Computed values

We ran rev-vdW-DF2 on the step in which adsorbed H2O and adsorbed I react to give adsorbed HI and adsorbed OH on Mo(111) (remark: not checked against measurements) and found that its reaction energy (each species adsorbed separately) is 1.36 eV.
We ran optB88-vdW//rev-vdW-DF2 on CH3N(CH2)CH3(ads) → CH3N(CH)CH3(ads) + H(ads) on the Ru(0001) surface (remark: not checked against measurements) and found that its reaction energy (each species adsorbed separately) is -0.21 eV.
When the reaction C5H13O2Si* + H2O → C5H14O3Si + H* at a full inhibitor layer of trimethoxy(propyl)silane (bound by Si(nPr)(OMe)3 + H* → SiC5H13O2* + CH4O; 2.5 per nm²) on amorphous HfO2 with 6.7 OH per nm² (1.19 nm² cell) is calculated with HSE06-D3(BJ)//r²SCAN+rVV10 (remark: r2SCAN+rVV10 missed its lab check on layers' densities and losses; one patch of a glass that a learned potential made), the reaction energy (from the separated reactants to the adsorbed products) is -0.11 eV, the reaction energy (from the separated reactants to the separated products) is 1.20 eV and the desorption energy of the gaseous product is 1.30 eV.
When the reaction Cl* + H* → HCl(g) (recombinative desorption) at the two atoms of one dimer (Si-Cl and Si-H) on otherwise hydrogen-covered Si0.25Ge0.75(001)-(2×1) surface (surface supercell of 2.51 nm²) is calculated with HSE06-D3(BJ)//r²SCAN+rVV10 with a ωB97M-V cluster correction (remark: not checked against measurements; one random arrangement of the alloy), the reaction energy (to the separated products) is 3.09 eV, the reaction energy (to the adsorbed products, before desorption) is 2.86 eV and the desorption energy of the gaseous product is 0.23 eV.
We ran HSE06-D3(BJ)//r²SCAN+rVV10 with a CCSD(T) cluster correction on the etch step (*Si)3SiH + F(g) → (*Si)3Si• + HF(g) (F• taking H) on Si(111):H (1 H per top Si) (in-plane cell area of 1.15 nm²) (remark: not checked against measurements) and found that its reaction energy (from the separated reactants to the separated products) is -2.44 eV, its reaction energy (from the separated reactants to the adsorbed products, before desorption) is -2.54 eV and its desorption energy of the gaseous product is 0.10 eV.
We ran optB88-vdW//r²SCAN+rVV10 on the reaction O-H* + Mo(NMe2)4 → O-Mo(NMe2)3* + HNMe2 (Mo(NMe2)4 = tetrakis(dimethylamido)molybdenum) at a full inhibitor layer of acetylacetone (enol) (bound by Hacac + OH* → C5H7O2* + H2O; 3.6 per nm²) on amorphous Al2O3 with 7.2 OH per nm² (1.11 nm² cell) (remark: not checked against measurements; a surface atom is drawn up, over an unknown barrier; one patch of a glass that a learned potential made; the slab has a lower form) and found that its reaction energy (from the separated reactants to the adsorbed products) is 1.08 eV and its reaction energy (from the separated reactants to the separated products) is -0.04 eV.
When the reaction [C4H9S]* + Ru(tmm)(CO)3 → [C4H9S]Ru(tmm)(CO)2* + CO (Ru(tmm)(CO)3 = tricarbonyl(trimethylenemethane)ruthenium) at a full inhibitor layer of butanethiol (bound by BuSH → C4H9S* + H*; 5.1 per nm²), less one molecule per cell, on clean C54-TiSi2(001) (supercell area of 1.57 nm²) is calculated with rev-vdW-DF2//r²SCAN+rVV10 (remark: not checked against measurements; other bonds change too; the slab has a lower form), the reaction energy (from the separated reactants to the adsorbed products) is 1.37 eV and the reaction energy (from the separated reactants to the separated products) is 1.10 eV.
We ran r²SCAN+rVV10 on the reaction Cl* + H* → HCl(g) (recombinative desorption) at neighbouring atoms of two dimers in one row (Ge-Cl and Si-H) on (001)-(2×1) surface of Ge, clean away from the reaction site (surface supercell of 2.56 nm²) (remark: not checked against measurements) and found that its reaction energy (to the separated products) is 2.14 eV.